When a Pt-on-Co substitution (Pt_Co) (site 2 of 2) in iron cobalt nickel selenide (FeCo2NiSe6) in #146 (site fraction 1/6) is calculated with LDA (remark: doubtful: it includes the strain energy of another functional's geometry), the substitution energy E_sub is 0.37 eV.